1. gas-phase dissociative electron attachment e⁻ + HfCp → Hf + Cp⁻: r2SCAN-D4//ωB97X-D3(BJ) (remark: not checked against measurements; an atom's spin-orbit lowering may be too small) thermochemical threshold energy at 0 K 2.57 eV
2. atomic Br adsorbed on Ru(0001), with a quarter layer of O in hcp hollows (2×2), coverage of 0.99 nm⁻²: vdW-DF2 (remark: not checked against measurements) adsorption energy (negative if bound) -2.57 eV, adsorption energy (against half a free Br2 molecule) -1.52 eV
3. regular Si-O bond near the interface of SiO2 on the polar faces of GaN, 1.3 Å into the amorphous SiO2 from interface 1, the Ga face, (0001), of GaN against SiO2, total charge 0, reaction: Si-O + HF → Si-F + H-O: HISS (remark: one path at one site in one model; not checked against measurements) energy of the initial state relative to the neutral site alone and HF in the gas -0.58 eV, energy of the transition state relative to the neutral site alone and HF in the gas 1.37 eV, energy of the final state relative to the neutral site alone and HF in the gas -1.01 eV
4. the aqueous cleavage of the Si-O bond of Si(OSiH3)2(OH)-OSiH3 (a cluster model of SiO2) by H2PO4⁻, 3 further explicit waters, etchant at 1 mol/L, associative path: LC-ωPBE-D3(BJ)/SMD//B3LYP-D4 (remark: this method missed its lab check) Gibbs energy barrier at 25 °C (largest rise from the reactants or any minimum reached first) 54.7 kJ/mol, log10 of the Eyring rate per bond in s⁻¹ (25 °C, 1 mol/L of etchant) 3.2
5. α-cristobalite SiO2(101) with 4.9 single silanols per nm², reaction O-Hf(NEtMe)3* + N2H4 → O-Hf(NEtMe)2(NHNH2)* + HNEtMe (co-reactant's ligand exchange; following O-H* + Hf(NEtMe)4 → O-Hf(NEtMe)3* + HNEtMe; the grafted Hf is bonded to one O and one OH of the surface), 1.63 nm² cell: transition-state theory on r2SCAN+rVV10 (remark: this method missed its lab check on barriers; a barrierless path may exist; a higher saddle may lie on the way; a lower path may exist) log10 of the rate constant of crossing the barrier in s⁻¹ (from the adsorbed state, 400 °C) 4.1
6. gallium nitride (F-43m), substitutional Ge on the Ga site at the (111) intrinsic stacking fault, defect charge of +1: r2SCAN (remark: not checked against measurements) segregation energy (on the site nearest the fault plane, negative if bound, from the side of the polar fault on which the guest's energy is lower) 0.086 eV, segregation energy (on the lowest site near the fault, negative if bound, from the side of the polar fault on which the guest's energy is lower) 0.006 eV
7. gas-phase dissociative electron attachment e⁻ + WOCl4(NHMe2) → WCl4(NHMe2)⁻ + O: PBE0-D3(BJ)//ωB97X-D3(BJ) (remark: not checked against measurements) thermochemical threshold energy at 0 K 3.62 eV
8. an extra Mo atom in fluorosilicate glass (SiOF) with 7% F, charge +1, Fermi level at mid-gap, mean over cells' lowest sites: HSE06 on r2SCAN geometries (remark: not checked against measurements; the glass is a bond-switching model) solution energy (against a free Mo atom) -1.41 eV
9. extra Mg atom in ordinary-density amorphous SiO2 built by bond switching, q = 0, average of the lowest-energy sites of the cells: r2SCAN+rVV10 on r2SCAN geometries (remark: not checked against measurements; the glass is a bond-switching model) solution energy (against bulk Mg) 0.45 eV, solution energy (against a free Mg atom) -1.36 eV
10. Ir3Si (I4/mcm), r²SCAN geometry: r2SCAN + Boltzmann transport with a constant mean free path (remark: this method missed its lab check; the mean Hall coefficient's sign depends on the scattering that is assumed; the bands' parts of the mean Hall coefficient nearly cancel, so unequal scattering could change even its sign) ordinary weak-field Hall coefficient at 295 K (negative if electron-like) (field along a) 1.05 ×10⁻¹⁰ m³/C, ordinary weak-field Hall coefficient at 295 K (negative if electron-like) (field along c) 2.49 ×10⁻¹⁰ m³/C, ordinary weak-field Hall coefficient at 295 K (negative if electron-like) (averaged over directions) 1.53 ×10⁻¹⁰ m³/C
11. Al4Cu9 (P-43m): rev-vdW-DF2 shortest Al-Al distance 2.997 Å, shortest Al-Cu distance 2.460 Å, shortest Cu-Cu distance 2.465 Å
12. reactant complex of the gas-phase reaction Mo(MeCp)(CO)2(NO) + Si(NH2)4 → Mo(NH2)(CO)2(NO) + Si(NH2)3(cyclo[C(CH3)CHCHCHCH]), singlet; second reactant: a molecular model of an amino group; surface modeled: silicon nitride: PBE0-D3(BJ)//ωB97X-D3(BJ) (remark: not checked against measurements) enthalpy at 298 K relative to the separated reactants -25.4 kJ/mol